Calculated properties

When the (001) surface of Sr2PdO3 [Immm, No. 71] (6.4 Å film) is calculated with r2SCAN, the E_vac − E_VBM is 3.02 eV. We ran PBE+D3(BJ) on the (010) surface of GeSiO4 [Cmmm, No. 65] (15.3 Å film) and found that its E_vac − E_VBM is 7.64 eV. When the (11-20) surface of ferroelectric lithium tantalate (7.7 Å film) is calculated with HSE06@PBE, the E_vac − E_VBM is 8.19 eV. When the (11-20) surface of Zn2SSe [P3m1, No. 156] (5.8 Å film) is calculated with r²SCAN+D3(BJ), the E_vac − E_VBM is 6.30 eV. We ran r2SCAN on the (010) surface of Ti2N2O [Cc, No. 9] (7.7 Å film) and found that its E_vac − E_VBM is 6.47 eV. When the (11-20) surface of Al2PAs [R3m] (9.9 Å film) is calculated with rSCAN, the E_vac − E_VBM is 5.81 eV. When a sheet of ScGeBiTe4 is calculated with PBEsol (remark: doubtful), the E_vac − E_VBM is 5.70 eV. When a free-standing 2D crystal of Zr3Se2S4 [P-1, No. 2] (2 layers) is calculated with PBE+D3(BJ), the E_vac − E_VBM is 6.03 eV. We ran HSE06 on a sheet of LiCuHf2Se5 [Cmcm] (1 layer) and found that its E_vac − E_VBM is 5.17 eV. We ran r²SCAN+D3(BJ) on a sheet of BiSbSeTe2 [R3m] (3 layers) (remark: doubtful) and found that its E_vac − E_VBM is 4.47 eV. We ran LDA on the (0001) surface of beta-Ge3N4 [P63/m] (7.7 Å film) and found that its E_vac − E_VBM is 6.25 eV. When the (110) surface of Pb2SSe [P4/mmm, No. 123] (6.1 Å film) is calculated with HSE06@PBE, the E_vac − E_VBM is 4.81 eV. We ran PBEsol on the (11-20) surface of hexagonal perovskite cesium magnesium trichloride (11.2 Å film) and found that its E_vac − E_VBM is 6.50 eV. When the (11-20) surface of SnPbSSe [P3m1, No. 156] (8.1 Å film) is calculated with WC (remark: doubtful: the cells may differ in a second way, such as a distortion that only some of them made, so their differences needn't come from the stated change), the E_vac − E_VBM is 4.42 eV. When the (101) surface of Bi2O2Te [I4/mmm] (3.8 Å film) is calculated with r2SCAN, the E_vac − E_VBM is 4.84 eV. We ran LDA on a sheet of CdP2SnS6 [R-3] (1 layer) and found that its E_vac − E_VBM is 5.81 eV. When a free-standing 2D crystal of In2TeSe is calculated with PBE (remark: doubtful), the E_vac − E_VBM is 5.56 eV. We ran PBEsol on the (111) surface of Cs2HfCl6 (cesium hexachlorohafnate) [Fm-3m, No. 225] (11.9 Å film) and found that its E_vac − E_VBM is 6.83 eV. When the (001) surface of θ-aluminium oxide [C2/m, No. 12] (21.7 Å film) is calculated with PBEsol, the E_vac − E_VBM is 6.68 eV. When the (110) surface of rock-salt lead sulphide (12.5 Å film) is calculated with PBE, the E_vac − E_VBM is 4.33 eV. Experiment gives PbS (Fm-3m) an ionisation energy of 5 eV (photoemission threshold). We ran r²SCAN+rVV10 on a sheet of InS [P63/mmc] (2 layers) and found that its E_vac − E_VBM is 6.37 eV. We ran PBE on the (10-10) surface of wurtzite SiGe [P63mc] (10.3 Å film, hydrogen-capped) and found that its E_vac − E_VBM is 4.44 eV. We ran PBE0@PBE on a free-standing 2D crystal of alpha-molybdic oxide (1 layer) and found that its E_vac − E_VBM is 9.97 eV. As measured, MoO3 (Pnma) has an ionisation energy of 9.5 eV. When the (11-20) surface of SnGeSi4 [P3m1, No. 156] (8.1 Å film, hydrogen-capped) is calculated with SCAN, the E_vac − E_VBM is 4.83 eV.